Calculated properties

According to r2SCAN-D4//ωB97X-D3(BJ), the product complex of the gas-phase ligand exchange AlF3 + AlH(CH3)2 → AlHF2 + Al(CH3)2F (singlet) (remark: not checked against measurements) has an enthalpy at 298 K relative to the separated reactants of -225.9 kJ/mol.